First-principles data

With DFT-r2SCAN, we obtain for a Zn atom (bonded to 4 O at 1.95 to 2.06 Å) in amorphous InGaZnO4 (cooled at 3 K/ps) (defect-free, quenched sample 7) (remark: such values missed their lab check; a learned potential made the glass) a quadrupole coupling C_Q of ⁶⁷Zn of 28.5 MHz and a field-gradient asymmetry η of 0.35.
With HSE06 on r2SCAN geometries, we obtain for a Zn atom (bonded to 4 O; 3.76 Å from the defect) at an O vacancy holding one H (charge +1; as H on metal; the missing O was bonded to 2 In and 1 Zn; nearest metals In at 2.0 Å, Zn at 2.1 Å, In at 2.2 Å, In at 3.1 Å and Zn at 3.7 Å) in amorphous In-Zn oxide (In:Zn = 1:1) (remark: such values missed their lab check; a learned potential made the glass; the sign means little, as η is near 1) a quadrupole coupling C_Q of ⁶⁷Zn of 8.9 MHz.
Calculations on a Zn atom (bonded to 4 O; 3.82 Å from the defect) at an O vacancy holding one H (charge +1; as H on metal; the missing O was bonded to 1 In, 2 Ga and 1 Zn; nearest metals Ga at 1.8 Å, Zn at 2.0 Å, Ga at 2.3 Å, In at 2.6 Å and In at 3.3 Å) in amorphous indium gallium zinc oxide with an atomic ratio of In:Ga:Zn = 2:1:3 with DFT-r2SCAN (remark: such values missed their lab check; a learned potential made the glass) yield a quadrupole coupling C_Q of ⁶⁷Zn of -31.8 MHz and a field-gradient asymmetry η of 0.67.
Calculations on a Zn atom (bonded to 4 O at 1.91 to 2.06 Å) in amorphous indium gallium zinc oxide with an atomic ratio of In:Ga:Zn = 2:1:2 (pristine, quenched model 3) with HSE06 on r2SCAN geometries (remark: such values missed their lab check; a learned potential made the glass) yield a quadrupole coupling C_Q of ⁶⁷Zn of 20.0 MHz.